First-principles data

the reaction SiH3OC(CH3)(CHC(CH3)(O))* → SiH2OC(CH3)(CHC(CH3)(O))* + H* on Ru(0001) by r²SCAN+rVV10//rev-vdW-DF2 (remark: the same calculation in rev-vdW-DF2 missed its lab check; it probably has a faster way to split; no saddle, as the path falls straight to the products; a reactant or product has no intact minimum) → barrier along the proposed path, relative to the gas-phase reactant -4.85 eV
the reaction SiI4* → SiI3* + I* on Mo(321) by rev-vdW-DF2 (remark: this method missed its lab check; it probably has a faster way to split; no saddle, as the path falls straight to the products; a reactant or product has no intact minimum; further bonds break past the saddle) → barrier along the proposed path, relative to the gas-phase reactant -5.27 eV